r2SCAN predicts that LiCaGaN2 (P21/c) has an energy offset between the first and second valence bands of 0.00 eV.
Measurements on MgFe2O4 (Fd-3m) find an ordered moment of 3.89 μB (spinel, for Fe, Fe3+ on tetrahedral A site, 14 mol% Mg on A sites, neutron diffraction). r2SCAN+U gives spinel MgFe2O4 a max. atomic-sphere spin moment m_s of 4.03 Bohr magnetons and a min E(other magnetic orders) − min E(altermagnetic orders) of -15 meV per magnetic atom.
r2SCAN+U gives triclinic Li2CaPuCl8 (P-1) a μ_0M_s of 0.14 T.
r2SCAN+rVV10 predicts that SrSn5Te6 (C2/m) has an elastic stiffness constant C44 of 44.4 GPa, an elastic stiffness constant C55 of 44.8 GPa, an elastic stiffness constant C66 of 28.7 GPa, an elastic stiffness constant C15 of -21.8 GPa, an elastic stiffness constant C25 of 21.9 GPa and an elastic stiffness constant C35 of -0.2 GPa.
r2SCAN predicts that cubic TiPdZnIn (F-43m) has a K_0 of 132 GPa.
r2SCAN+rVV10 gives tetragonal SrSnBi2 (P4/mmm) a R(450 nm) of 72 %, a R(550 nm) of 77 %, a R(633 nm) of 78 % and a R(650 nm) of 79 %.
r2SCAN shifted to the HSE06 gap predicts that monoclinic Cu2HfS3 (C2/m) has a computed excess of the optical onset over the energy gap of 0.44 eV, a photon energy at which the direct absorption coefficient reaches 10 μm⁻¹ of 2.63 eV, a coefficient of direct absorption for 589 nm light of 2.7 per μm and an ideal solar cell efficiency for a 0.5 μm thick absorber with direct absorption only of 18.5 %.
r2SCAN gives La2FeIr2 (Immm) a 5d-projected local density of states at the Fermi level per eV per lanthanum atom of 0.66, a 4f-projected local density of states at the Fermi level per eV per lanthanum atom of 0.064, a 3d-projected local density of states at the Fermi level per eV per iron atom of 0.60 and a 5d-projected local density of states at the Fermi level per eV per iridium atom of 0.27.
r2SCAN predicts that monoclinic GdY3S6 (P2_1/m) has a mean net atomic charge of Gd from Bader analysis of 1.96 e, a mean net atomic charge of Y from Bader analysis of 2.04 e and a mean net atomic charge of S from Bader analysis of -1.35 e.
r2SCAN+rVV10 gives BaPbMnS3 (Cmcm) an electron effective mass m_n* (density of states) of 2.5 m₀, a N_c at room temperature of 9.9e+19 per cm³, an energy separation to the next conduction band of the same spin of 0.00 eV, a hole mass of 0.82 m₀, a density-of-states mass m_d* for holes of 1.4 m₀ and an effective DOS N_v (T = 300 K) of 4.3e+19 per cm³.
r2SCAN+rVV10 shifted to the HSE06 gap predicts that triclinic C12H30Cl2N2NiO6 (P-1) has a refractive index for 589 nm light polarised at an angle of 20° to the b-axis of 1.58, a refractive index at 589 nm in a direction 17° from the a axis of 1.60 and a refractive index n for 589 nm light polarised at 26° to the c axis of 1.61.
r2SCAN+rVV10 gives rhombohedral K3Bi3USe8 (R-3m) a separation of the two highest valence bands in the VBM spin channel of 0.00 eV.
r2SCAN predicts that tetragonal Pt8In2P (P4/mmm) has a K_0 of 223 GPa.
r2SCAN+rVV10 predicts that monoclinic Rb3LaP2S8 (P2_1) has a minimum P–S interatomic distance of 2.01 Å, a minimum La–S interatomic distance of 2.93 Å and a minimum Rb–S interatomic distance of 3.30 Å.
r2SCAN predicts that tetragonal NaCdScF6 (P4_2nm) has an E_form of -3.39 eV atom⁻¹.
r2SCAN gives orthorhombic Sc2Ni3Pt3 (Pmmm) a μ_0M_s of 0.13 T and a spin polarization ratio at the Fermi level of -67 %.
r2SCAN gives monoclinic Cu5Au3Zn3 (Cm) a mean Bader basin volume V_Bader of Cu of 12.3 Å^3, a mean Bader basin volume V_Bader of Au of 19.5 Å^3 and a mean Bader basin volume V_Bader of Zn of 12.0 Å^3.
r2SCAN predicts that rhombohedral LiZnAsO4 (R3) has an electron effective mass m_n* (density of states) of 0.46 m₀, a N_c at room temperature of 7.7e+18 per cm³, an energy difference between the first and second conduction bands of 1.94 eV, a hole mass of 9.2 m₀, a density-of-states mass m_d* for holes of 6.8 m₀ and an effective DOS N_v (T = 300 K) of 4.5e+20 per cm³.
r2SCAN predicts that Pt2GaAl3 (Pmc21) has a real part of the relative permittivity at 633 nm of -2.6 and a dielectric loss factor ε″ at 633 nm wavelength of 17.
r2SCAN gives hexagonal LiNi6Si6 (P6/mmm) an ε_2 at 0.5 eV excluding the intraband (Drude) term of 69, an ε_2 at 0.75 eV excluding the intraband (Drude) term of 42, an ε_2 at 1 eV excluding the intraband (Drude) term of 28, an ε_2 at 1.25 eV excluding the intraband (Drude) term of 20, an ε_2 at 1.5 eV excluding the intraband (Drude) term of 21 and an ε_2 at 2 eV excluding the intraband (Drude) term of 14.
r2SCAN gives Ba3Er4O9 (R32) a Pugh ratio (K/G) of 2.09, a longitudinal speed of sound of 4.99 km s⁻¹, a shear-wave speed c_s of 2.69 km s⁻¹, a Debye-averaged speed of sound of 3.01 km s⁻¹, a Debye temperature θ_D of 351 K and an amorphous limit of the lattice thermal conductivity of 0.89 W m-1 K-1.
r2SCAN gives cubic RuPtZnAl (F-43m) a K_0 of 215 GPa.
r2SCAN shifted to the HSE06 gap predicts that orthorhombic SrCuCmS3 (Cmcm) has a computed excess of the optical onset over the energy gap of 0.62 eV, a photon energy at which the direct absorption coefficient reaches 10 μm⁻¹ of 3.38 eV, a coefficient of direct absorption for 589 nm light of 0.00 per μm and an ideal solar cell efficiency for a 0.5 μm thick absorber with direct absorption only of 5.2 %.
r2SCAN predicts that hexagonal Zr5GaBi3 (P6_3/mcm) has a mean Bader basin volume V_Bader of Zr of 17.3 Å^3, a mean Bader basin volume V_Bader of Ga of 21.4 Å^3 and a mean Bader basin volume V_Bader of Bi of 30.9 Å^3.